Computed values

compound  symmetry  system  theory  remark  specific surface energy [J/m²]
Ti<sub>2</sub>V<sub>2</sub>C<sub>3</sub>  Cmmm  (201) surface plane  r²SCAN  -  2.01
Ag2AuGe2Si3P6  I-42m  (100) surface  r²SCAN  may be polar  0.99
Hg<sub>4</sub>Se<sub>3</sub>S  Pmn2<sub>1</sub>  (110) surface plane  r2SCAN+rVV10  perhaps lowered by a distortion  0.27
Ti2CoRu2IrAl2  R3m  (01-15) surface, no spin  GGA-PBEsol  -  3.01